{"formula": "Al₂ZnO₄ spinel", "xc": "HSE06@PBE", "calculated E_gap [eV]": 6.0}
{"formula": "HfTaCN", "sg": "P4/mmm, tetragonal", "xc": "DFT-PBEsol", "D(E) averaged from about 0.2 eV below to about 0.2 eV above E_F [states/eV per atom]": 0.313, "average band velocity magnitude at E_F [10⁵ m/s]": 9.101, "direction-averaged Drude plasma frequency [eV]": 7.996, "in-plane Drude plasma frequency [eV]": 7.945, "Drude plasma energy ħω_p along the c axis [eV]": 8.098, "ρ_0λ averaged over transport directions [10⁻¹⁶ Ω m²]": 7.302}
{"formula": "GaB₂P₃", "sg": "I4̄m2, tetragonal", "xc": "DFT-PBE", "electron effective mass m* [m_e]": 0.33}
{"formula": "Na₃CsCl₄", "sg": "Pm3̄m, cubic", "xc": "DFT-PBEsol", "bulk modulus B [GPa]": 20}
{"formula": "CuBeS₂", "sg": "P4̄m2, tetragonal", "xc": "PET-OMat-S (machine-learned potential)", "G_H [GPa]": 30.13, "Young's modulus (Voigt–Reuss–Hill average) [GPa]": 80.77, "second-order elastic constant C11 [GPa]": 124.9, "second-order elastic constant C12 [GPa]": 46.85, "second-order elastic constant C13 [GPa]": 71.17, "second-order elastic constant C33 [GPa]": 138.6}
{"formula": "rock-salt TiN", "sg": "Fm-3m", "xc": "DFT-PBEsol", "a [Å]": 4.204, "density ρ [g/cm³]": 5.532, "avg. NN distance r_NN [Å]": 2.102, "average distance between Ti and its 6 nearest neighbours [Å]": 2.102, "experiment": "a = 4.244 Å, density 5.39 g/cm³ (B1, 298 K, composition about TiN0.97)"}
{"formula": "VTaN", "sg": "P4/nmm, tetragonal", "xc": "WC", "D(E) averaged from about 0.2 eV below to about 0.2 eV above E_F [states/eV per atom]": 0.430}
{"formula": "zinc-blende AlP", "sg": "F-43m", "xc": "PET-OMat-S (machine-learned potential)", "mean atomic volume [Å^3/atom]": 21}